formula  symmetry  system  functional  remark  principal ²⁹Si hyperfine value (smallest in size) [MHz]  principal ²⁹Si hyperfine value (middle in size) [MHz]  principal ²⁹Si hyperfine value (largest in size) [MHz]
4H-silicon carbide  P6_3mc, No. 186  S_C-O_i, 4H polytype, charge +1, spin 1/2, on the quasi-cubic site of C, about C1 symmetry, nucleus: Si with 4 C at 1.80 to 1.89 Å, 1.8 Å from the atom with the most spin  hybrid DFT (HSE06)  this charge is never the stable one; the isotropic part lacks core polarization  26.0  30.5  32.5